DFT results

When BaMg4Ge3 (P4/mmm) is calculated with r2SCAN meta-GGA, the V/N is 23.4 A^3/atom.

When YZr5N6 (C2/m) is calculated with r2SCAN meta-GGA, the G is 156 GPa and the tensile modulus is 386 GPa.

We ran r2SCAN+rVV10 on the (0001) surface of Bi4Te3Se3 (R3m) (remark: from the mean of two unlike faces) and found that its electron affinity E_ea calculated with a semilocal XC functional is 4.57 eV and its semi-local DFT ionization potential (IP) is 4.83 eV.

When Sr2Ge (Fm-3m) is calculated with r2SCAN meta-GGA, the bulk modulus B_0 is 30 GPa.